vacancy-compensated Cr-doped ZrO₂ in the antipolar Pbca structure, 6.25% Cr on cation sites, 1.56% V_O on O sites (zero stress, one Zr₃₀Cr₂O₆₃ special quasirandom structure (SQS)) was studied in r2SCAN+rVV10, where its Q_Bader(Cr), mean equals 1.88 e, its Q_Bader(Zr), mean equals 2.69 e and its Q_Bader(O), mean equals -1.34 e. the aqueous cleavage of the Si-O bond of Si(OH)F2-OSiH3 (a cluster model of SiO2) by water (helped by HF) (3 further explicit waters, etchant at 1 mol/L, associative path) was studied in ωB97M-V/SMD//B3LYP-D4 (remark: this method missed its lab check), where its gas-phase electronic energy term in the Gibbs free energy barrier ΔG‡ at 25 °C equals -11.6 kJ mol⁻¹, its continuum solvation contribution to the Gibbs energy of activation at 25 °C equals -3.2 kJ mol⁻¹, its zero-point vibrational energy (ZPVE) contribution to the Gibbs energy of activation at 25 °C equals 9.8 kJ mol⁻¹, its thermal enthalpy correction to ΔG‡ (excluding ZPE) at 25 °C equals -2.8 kJ mol⁻¹ and its entropic contribution (−TΔS‡) to the Gibbs free energy of activation at 25 °C equals 59.5 kJ mol⁻¹. Within HSE06, oxygen vacancy near the a-Al₂O₃/a-In₃GaZn₂O₈ interface (2.6 Å into the amorphous In3GaZn2O8 from interface 1, total charge 0, reaction: the O vacancy + H2 → 2 H on its cations) (remark: one path at one site in one model; the reactants have a lower arrangement; not checked against measurements) is found to have an energy of the initial state with respect to the neutral site plus free H₂ of 1.30 eV. Within rev-vdW-DF2, O₂* → 2 O* on acac-precovered Ir(111) (3.1 acac/nm²) (1.61 nm² cell, acac: acetylacetonate) (remark: this method missed its lab check on clean surfaces' barriers; the layer rearranges into a lower form than its reference; the layer has a lower arrangement that the search missed; the barrier may be far too high, as the path may not begin at the reactant's lowest pose; counts from the reactant's rearranged layer; the top may be too high, as its layer is in a higher form than the reactant's; the search may have missed a lower arrangement of the layer) is found to have an activation energy of the reverse reaction from the separately adsorbed products of 2.61 eV.